Simulation summary

1. C49 HfSi2 [Cmcm], +1.5% biaxial strain in the (010) plane: DFT-HSE06 electronic density of states near the Fermi level (within about 0.2 eV) 0.237 states/eV per atom, energy difference ΔE with respect to the unstrained lattice 6.785 meV per atom, mean in-plane stress σ∥ (positive = tensile) 4.243 GPa
2. orthorhombic Ga₅PAsSb₃ [Imm2, #44]: DFT-PBEsol Debye temperature (elastic) 287.9 K
3. trigonal In₂Ca₂Se₅ [P3̄m1, #164]: rev-vdW-DF2 (remark: without LO-TO splitting) highest phonon wavenumber at q = 0 (without LO–TO splitting) 270 cm⁻¹
4. orthorhombic AlPd₂Pt [Fmmm, #69]: DFT-r2SCAN cell volume per atom 14.6 Å³/atom
5. cubic CuRuHfMg [F4̄3m, #216]: rSCAN electronic density of states near the Fermi level (within about 0.2 eV) 0.608 states/eV per atom, mean carrier speed at the Fermi energy 4.813 10⁵ m/s
6. hexagonal AlAgTi [P6₃/mmc, #194]: DFT-r2SCAN formation energy -0.16 eV/atom
7. trigonal ordered ZrS₁.₅Te₀.₅ [P3m1, #156], +1% (0001) biaxial strain, out-of-plane dimension fixed: rVV10 electronic density of states near the Fermi level (within about 0.2 eV) 0.263 states/eV per atom, energy difference ΔE with respect to the unstrained lattice 1.760 meV per atom, mean in-plane stress σ∥ (positive = tensile) 1.191 GPa
8. cubic PdIrYLa [F4̄3m, #216]: DFT-PBEsol cell volume per atom 21.4 Å³/atom
9. cubic SnY₃Sb₄ [Pm3̄m, #221]: vdW-DF2 cell volume per atom 33.0 Å³/atom
10. BiAlO3 [P4mm]: DFT-PBEsol average ε∞ 5.859, n∞ (orientational average) 2.421, ne − no -0.348
11. hexagonal CdAu₅ [P6̄2m, #189]: PET-MAD-S 1.6 (machine-learned potential) lowest zone-center optical phonon frequency (negative if imaginary) 45.70 cm⁻¹
12. rhombohedral LaFeO3 [R-3c], +1.2% biaxial strain in the (0001) plane: BEEF-vdW magnetic moment 0.75 μB/atom [observed: unstrained LaFeO3 (orthorhombic perovskite, Pnma): saturation moment per atom 0.0088 μB (single crystal, in a saturating field, weak ferromagnetic moment of canted antiferromagnet)]
13. rhombohedral MgTe (magnesium telluride) [R3m, #160], 2 GPa: DFT-r2SCAN (remark: without LO-TO splitting) highest phonon wavenumber at q = 0 (without LO–TO splitting) 288 cm⁻¹
14. orthorhombic InZnZr₂ [Cmmm, #65]: DFT-HSE06 (remark: doubtful: it includes the strain energy of another functional's geometry) formation energy -0.31 eV/atom
15. trigonal ZrGe₂O₆ [P3̄1m, #162], shear strain of +2.25% between the [112̄0] and [0001] directions: DFT-r2SCAN energy difference ΔE with respect to the unstrained lattice 2.481 meV per atom, shear stress τ 3.392 GPa
16. tetragonal TiSiO₄ (titanium orthosilicate) [I4̄m2, #119]: DFT-PBEsol (remark: doubtful: two programs disagree under PBEsol) low-frequency dielectric constant 14.6 [observed: Ti0.5Si0.5O2 (alloy): static permittivity 23 (sol-gel film calcined at 600 C, 0.5 kHz to 13 MHz, approximate)]